Computed values

crystal, case, functional, remark, result
the reaction CH2CCHCH* → C2H2* + CH2C* on Ir(111), -, r²SCAN+rVV10//rev-vdW-DF2, not checked against measurements, Δ_rE for separately adsorbed species -0.31 eV
bare NiAl(110), "Xe atom (no bond to the surface) of reacted XeF2 (split into Xe (with no bond to the surface) and 2 × F (on Al)), coverage 1.08 per nm²", r²SCAN on r²SCAN+rVV10 geometries, other products may be lower, Bader charge on Xe in the ground state 0.00 e
gaseous Fe(chd)(CO)2, "name: dicarbonyl(1,3-cyclohexadiene)iron", ωB97M-V without VV10//ωB97X-D3(BJ), a ground state's spin is unsure, dipole moment 1.99 D
unimolecular gas-phase decomposition of Mo(CO) to Mo + CO, -, PBE0-D3(BJ)//ωB97X-D3(BJ), not checked against measurements, BDE at 0 K 0.57 eV